Simulation summary

compound	symmetry	system	functional	remark	result
gamma-TaNO(100) surface	-	18.7 Å film	GGA-PBE	-	electron affinity 4.58 eV
monoclinic Be3ZnO3Se	Pm	indium atom occupying a zinc lattice site (InZn), 1 in 4	GGA-PBEsol	doubtful	calculated widest gap near the Fermi level 0.688 eV